{"compound": "Hf2NbIn", "space_group": "P4/mmm", "method": "r2SCAN meta-GGA", "magnetic moment per atom [μB per atom]": 0.0}
{"compound": "Ni3IrSi4", "space_group": "P21/m", "method": "r2SCAN meta-GGA", "formation energy per atom [eV per atom]": -0.6}
{"compound": "Mn3Co3Ga2", "space_group": "Pmmm", "method": "r2SCAN meta-GGA", "ρ [g/cm^3]": 7.82, "formation energy with respect to competing phases [meV/atom]": 41, "cohesive energy Ec [eV per atom]": 3.90, "electronic density of states at the Fermi level N(EF) [per eV per atom]": 0.53}
{"compound": "ZrTi4N6 (130)", "space_group": "Cmcm, #63", "method": "DFT (PBEsol)", "work function Φ [eV]": 3.3}
{"compound": "Zr4BN2", "space_group": "C2/m", "method": "r2SCAN meta-GGA", "mean atomic volume [Å³ per atom]": 15}
{"compound": "ordered Hf0.5Zr1.5C", "space_group": "R-3m, #166", "method": "r2SCAN meta-GGA", "magnetic moment per atom [μB per atom]": 0.0}
{"compound": "Ba5Ga5Sn", "space_group": "P-6m2", "system": "(0001) surface", "method": "RPBE", "RPBE ΔE_ads(*C) [eV]": 3.29}
{"compound": "Ca5Pt2", "space_group": "C2/c, #15", "method": "r2SCAN meta-GGA", "shear modulus μ [GPa]": 18, "Young modulus [GPa]": 48}
{"compound": "Li3CaMnN3", "space_group": "R-3, #148", "method": "r2SCAN meta-GGA", "bulk modulus B [GPa]": 93}
{"compound": "YGa3", "space_group": "P63/mmc, #194", "method": "r2SCAN meta-GGA", "shear modulus μ [GPa]": 46, "Young modulus [GPa]": 116}
{"compound": "Gd2MgIr2", "space_group": "Immm, #71", "method": "r2SCAN meta-GGA", "bulk modulus B [GPa]": 105}
{"compound": "K2SnSb2Se6", "space_group": "P-3", "method": "DD-r2SCANH with spin-orbit coupling", "difference between the lowest direct and fundamental band gaps (E_dir − Eg) in DD-r2SCANH [eV]": 0.42}
{"compound": "Hf3Te4", "space_group": "P63/m", "system": "(11-20) surface, slab: large", "method": "r2SCAN meta-GGA", "r²SCAN adsorption energy of H [eV]": -1.32}
{"compound": "Pd12PtCu6 (0001)", "space_group": "R-3, #148", "method": "r2SCAN meta-GGA", "E_surf [J/m^2]": 1.5}
{"compound": "PrMn2O5", "space_group": "Pbam, #55", "method": "HSE06 hybrid DFT", "remark": "4f moments left out", "magnetic moment per atom [μB per atom]": 0.0}
{"compound": "Hf2ZrN", "space_group": "C2/c", "method": "r2SCAN meta-GGA", "formation energy per atom [eV per atom]": -1.0}
{"compound": "Sc2Fe3Si (10-11)", "space_group": "P63/mmc, #194", "method": "r2SCAN meta-GGA", "E_surf [J/m^2]": 2.1}
{"compound": "Ag2MgSiSe3S", "space_group": "Cm, #8", "method": "r2SCAN meta-GGA", "ρ [g/cm^3]": 4.60, "formation energy with respect to competing phases [meV/atom]": 54, "cohesive energy Ec [eV per atom]": 3.47}
{"compound": "Al2SiTe", "space_group": "I-42d", "method": "DD-r2SCANH with spin-orbit coupling", "difference between the lowest direct and fundamental band gaps (E_dir − Eg) in DD-r2SCANH [eV]": 0.00}
{"compound": "RbAlTi3O8", "space_group": "Cm", "method": "r2SCAN meta-GGA", "bulk modulus B [GPa]": 154}
{"compound": "Pd2S3", "space_group": "Pmmn", "method": "vdW-DF-cx", "exfoliation energy [meV/Å^2]": 19.8, "monolayer ionization potential [eV]": 4.95, "net magnetic moment per unit area of a freestanding monolayer [μB per nm²]": 0, "computed difference between the minimum direct gap and the fundamental band gap of the freestanding monolayer [eV]": 0.35, "computed ΔEg (free-standing 1L − bulk) [eV]": 0.30}
{"compound": "OsAsSe", "space_group": "P21/c", "method": "HSE06 hybrid DFT", "computed Eg [eV]": 1.9}
{"compound": "alpha-bismuth orthoniobate", "system": "tin incorporated on the bismuth sublattice", "method": "r2SCAN, against HSE06's band edges", "defect donor level below the conduction band edge [eV]": 2.12, "energy of the defect's acceptor level (E_VBM = 0) [eV]": 2.23, "deepest defect transition level, from the nearer of the VBM and CBM [eV]": 2.12}
{"compound": "Ca3Zn2Ge3", "space_group": "Cmcm", "method": "r2SCAN meta-GGA", "ρ [g/cm^3]": 4.53, "formation energy with respect to competing phases [meV/atom]": 49, "cohesive energy Ec [eV per atom]": 3.21, "electronic density of states at the Fermi level N(EF) [per eV per atom]": 0.08}